Computed values

Compound & System & Theory & Density [g/cm³] & Lattice constant along the unique axis [Å] \\
\hline
solid Zr(C11H23N2)(C5Me5)(Me)2 (C11H23N2 has SMILES CCN=C([N-]C(C)(C)C)C(C)(C)C) & molecular crystal, space group P21/c, 4 formula units per primitive cell, an ordered model of a disordered crystal & rev-vdW-DF2 & 1.236 & 9.963 \\